DFT results

formula & space group & system & method & remark & result \\
\hline
HfNb2VN4 & P3m1 & neutral Hf-on-Nb antisite (site 1 of 2), 32-atom cell, from the pure elements & HSE06 & doubtful: it includes the strain energy of another functional's geometry & formation energy -0.8 eV \\
ZnInBr$_{3}$ & P1, no. 1 & - & sX-LDA & - & theoretical largest spacing between adjacent energy levels near the Fermi level 3.059 eV; theoretical HOMO-LUMO gap 3.059 eV \\
PtRh$_{4}$ & I4/m, no. 87 & - & PBEsol & - & stiffness matrix element C33 457.0 GPa; stiffness matrix element C44 194.0 GPa; Poisson's ratio ν$_{H}$ in the Hill approximation 0.270; isotropic aggregate V$_{P}$ 5.908 km s⁻¹; polycrystalline transverse sound velocity 3.318 km s⁻¹; θ$_{D}$ from elastic constants 458.4 K \\
(110)-oriented Mg$_{3}$Ba surface & Fm-3m, no. 225 & 5.5 Å thin film & LDA & - & E$_{vac}$ − E$_{F}$ 2.7 eV \\
ZnAg$_{2}$SiO$_{4}$ & Pc, no. 7 & Cd$_{Zn}$, substitution level 1/4 & PBEsol & - & substitution energy E$_{sub}$ 1.0 eV \\
Pd7SnP2 & Fmmm & (110) surface, 5.9 Å film & r²SCAN+D3(BJ) & - & D(E) averaged from about 0.2 eV below to about 0.2 eV above E$_{F}$ 0.444 states/eV per atom \\
InPd$_{2}$RhSc$_{4}$ & R-3m, no. 166 & Au$_{Pd}$, substitution level 1/8 & HSE06 & doubtful: it includes the strain energy of another functional's geometry & substitution energy E$_{sub}$ 0.4 eV \\
InMg$_{2}$Ba$_{6}$ & Fmmm, no. 69 & - & HSEsol & - & theoretical band gap 0.0 eV \\
(110)-oriented Zn$_{4}$Pt$_{5}$Zr surface & P4/mmm, no. 123 & 8.2 Å thin film & HSE06 & - & E$_{vac}$ − E$_{F}$ 4.4 eV \\
Ni$_{3}$V$_{4}$ & P6/mmm, no. 191 & - & HSE06 & - & theoretical band gap 0.0 eV \\
(11-20)-oriented AlZnPS surface & R3m, no. 160 & 13.4 Å thin film & LDA & - & theoretical band gap 1.8 eV \\
Al4Zr2C5 & R-3m & Bi substituting for Al (site 1 of 2), 1 in 12 & HSE06 & - & D(E) averaged from about 0.4 eV below to about 0.4 eV above E$_{F}$ 0.063 states/eV per atom \\
Al$_{2}$O$_{3}$ & P6$_{3}$/mmc, no. 194 & V$_{Al}^{0}$ (6-fold site), 40-atom host supercell & LDA & - & M$_{tot}$ per cell 2.997 μB; maximum local spin moment 0.369 μB \\
SnPdSe$_{3}$ & C2/m, no. 12 & V$_{Sn}^{0}$, 30-atom host supercell & LDA & doubtful: the moment doesn't fit the electron count, so bands are partly filled on this k-mesh & M$_{tot}$ per cell 0.986 μB; maximum local spin moment 0.187 μB \\
Pb$_{3}$O$_{4}$ & P4$_{2}$/mbc, no. 135 & Nb$_{Pb}$ (6-fold site), substitution level 1/12 & MS1 & doubtful & M$_{tot}$ per cell 0.500 μB; maximum local spin moment 0.126 μB \\
(010)-oriented CsCNSe surface & Pnma, no. 62 & 9.5 Å thin film & r2SCAN & - & E$_{vac}$ − E$_{VBM}$ 5.2 eV \\
MoWTaTi & F-43m, no. 216 & V$_{Mo}^{0}$, 32-atom host supercell & PBEsol & - & D(E) averaged from about 0.4 eV below to about 0.4 eV above E$_{F}$ 1.179 states/eV per atom \\
Sb$_{2}$OS$_{2}$ & P4/nmm, no. 129 & - & HSE06+D3(BJ) & - & median optical transition energy 2.053 eV \\
Au$_{3}$Mg$_{4}$As & R-3m, no. 166 & Zn$_{Au}$ (14-fold site), substitution level 1/12 & HSE06 & - & D(E) averaged from about 0.4 eV below to about 0.4 eV above E$_{F}$ 0.242 states/eV per atom \\
InCuAg$_{4}$ & P4/mmm, no. 123 & - & optPBE-vdW & doubtful: it includes the strain energy of another functional's geometry & formation energy 0.1 eV atom⁻¹ \\
Al$_{15}$Ag$_{2}$NiCo$_{3}$ & Cm, no. 8 & - & SOGGA11 & - & total magnetic moment per atom 0.1 Bohr magnetons per atom \\
InLaO$_{3}$ & P2$_{1}$/m, no. 11 & - & HISS+SOC & - & theoretical smallest direct gap 5.031 eV \\
GaAl3BAs5 & Imm2 & (100) surface, 7.7 Å film & PET-MAD-S 1.6 (machine-learned potential) & - & surface formation energy 0.8 J m-2 \\
Y3Sc2InN6 & Cm & La substituting for Y (site 2 of 3), 1 in 6 & DD-r²SCANH & - & theoretical largest spacing between adjacent energy levels near the Fermi level 1.740 eV; theoretical HOMO-LUMO gap 1.740 eV \\
BaIr & R-3m & (11-20) surface, 6.5 Å film & HSEsol & - & total magnetic moment per atom 0.2 Bohr magnetons per atom \\
MoCoGe4 & Pmc21 & (110) surface, 9.5 Å film & HISS & doubtful: it includes the strain energy of another functional's geometry & surface formation energy 1.4 J m-2 \\
(10-10)-oriented Al$_{3}$FeLa$_{3}$Si$_{2}$ surface & P-62m, no. 189 & 6.1 Å thin film & HSE06 & doubtful: it includes the strain energy of another functional's geometry & surface formation energy 0.8 J m-2 \\
NiZr$_{4}$S$_{8}$ & C2/m, no. 12 & C$_{i}^{0}$, vs. pure elements, 26 atoms/cell & BEEF-vdW & doubtful: it includes the strain energy of another functional's geometry & formation energy 5.0 eV \\
Cd2Si2SbPAs2 & C2 & - & PET-OMat-S+D3(BJ) (machine-learned potential) & - & bulk elastic modulus 64 GPa \\
(101)-oriented Au$_{3}$Ca$_{2}$Sr surface & P4/mmm, no. 123 & 10.3 Å thin film & MS-B86bl & - & D(E) averaged from about 0.2 eV below to about 0.2 eV above E$_{F}$ 0.629 states/eV per atom \\
Al$_{4}$Rh$_{3}$Ru & Pmmm, no. 47 & V$_{Al}^{0}$ (next to 6 Al, 6 Rh and 2 Ru), 32-atom host supercell & r²SCAN+D3(BJ) & - & D(E) averaged from about 0.4 eV below to about 0.4 eV above E$_{F}$ 0.339 states/eV per atom \\
VNi2Si3 & P-4m2 & Bi substituting for Si (site 1 of 3), 8.33% Bi & LDA & doubtful & M$_{tot}$ per cell 0.002 μB; maximum local spin moment 0.000 μB \\